Simulation summary

When Lu$_3$Ru$_2$Al (P4/mmm, #123) is calculated with mBEEF, the electronic density of states near the Fermi level (within about 0.2 eV) is 0.527 states/eV per atom. When MgLaPt (C2/m) (at 2 GPa) is calculated with BEEF-vdW, the calculated energy gap is 0.00 eV. When HfTiSSe2Te (Pm) (+4.5% shear strain between [001] and [010]) is calculated with r²SCAN+D3(BJ) (remark: doubtful: the cells may differ in a second way, such as a distortion that only some of them made, so their differences needn't come from the stated change), the electronic density of states near the Fermi level (within about 0.2 eV) is 0.076 states/eV per atom and the strain-induced change in total energy is 5.775 meV/atom. We ran DFT (LDA) on Sc$_2$InO (R$\bar{3}$m, #166) (at 4.5 GPa) and found that its electronic density of states near the Fermi level (within about 0.2 eV) is 0.301 states/eV per atom and its avg. Fermi velocity v$_F$ is 4.935 10⁵ m/s. When Ta2Co2Al (P4/mbm) (-1.5% biaxial strain in the (001) plane) is calculated with DFT-r2SCAN, the electronic density of states near the Fermi level (within about 0.2 eV) is 0.588 states/eV per atom and the mean in-plane normal stress in the tension-positive convention is -4.033 GPa. When Cs$_4$RbAuO$_2$S (P4/mmm, #123) is calculated with AM05, the Voigt–Reuss–Hill shear modulus is 9.37 GPa, the Young's modulus E in the Hill approximation is 24.75 GPa, the elastic modulus C$_{11}$ is 40.43 GPa, the elastic modulus C$_{12}$ is 10.36 GPa and the elastic modulus C$_{13}$ is 13.02 GPa. When Ti2TaW5 (P42/mmc) is calculated with N12, the electronic density of states near the Fermi level (within about 0.4 eV) is 1.056 states/eV per atom. When ZnIn$_2$GeO$_6$ (R3, #146) is calculated with mBJ, the electron effective mass is 0.30 m0.